Computed values

formula  system  theory  remark  result
Si₃H₈(a) + I(a) → SiH₃SiH₂SiH₂(a) + HI(a) on Mo₃Si(110) (Si-terminated)  -  harmonic transition-state theory on optB88-vdW//rev-vdW-DF2  the same calculation in rev-vdW-DF2 missed its lab check on barriers; an adsorbate has partly split  300 °C reverse rate constant per site at unit coverages, log10(k/s⁻¹) 10.1
gaseous HfCl(NH2)  name: amidochlorohafnium  ωB97X-D3(BJ)  -  Hf Hirshfeld charge 0.40 e; Cl Hirshfeld charge -0.24 e; Hirshfeld charge of the amido ligand -0.16 e